First-principles data

We ran HSE06 on Cs2SnGeBr3Cl3 in Pmmm, #47 (+3% biaxial strain in the (001) plane) and found that its calculated band gap is 0.75 eV. When MoPdGe in P4/nmm is calculated with MACE-MPA-0 (machine-learned potential), the formation energy is -0.21 eV per atom. We ran LDA on MgCdZn2O4 in Pm, #6 (+2% uniaxial strain along [001], other dimensions held) and found that its mean electron effective mass is 0.17 electron masses. We ran PBE on Ni6SbS2 in I4mm, #107 and found that its formation energy is -0.19 eV per atom. We ran PBE on PZT 50/50 in Amm2, #38 (-1.5% biaxial strain in the (001) plane) and found that its volume is 14.8 Å³ per atom. We ran PBE+D3(BJ) on aluminum antimonide in F-43m, #216 and found that its static dielectric constant is 12.9. Experiment gives it a static permittivity of 11 (zincblende). We ran GFN1-xTB (tight binding) on Al3P2As in Imm2, #44 and found that its bulk modulus is 69 GPa. When ilmenite zinc metastannate is calculated with PBEsol (remark: without LO-TO splitting), the highest zone-center phonon frequency is 606 cm⁻¹.